DFT results

[DFT (r2SCAN)] interstitial O at the coincidence interface of tetragonal MoSi2(110) with O-terminated α-quartz SiO2(0001), most stable solute position, Γ = 1/1.59 atoms/nm², 9:7 interface supercell, twisted by 19°, SiO₂ lattice strained 4.4% and 4% (remark: an idealized interface, with no sites tried inside the SiO2; the partner has distorted): nearest Si neighbor distance of the O solute = 1.71 Å, Bader partial charge of the O impurity atom = -1.65 e, V_Vor(O solute) = 15.5 Å3